Computed values

formula; space group; theory; result
BaH2S2; R-3m; DFT (r2SCAN); magnetic moment 0.0 μ_B/atom
Cl2 Ge1; P-3; r2SCAN+rVV10; "wavenumber of the softest optical phonon 17 cm^-1; highest phonon frequency at Γ with the non-analytical term correction 300 cm^-1"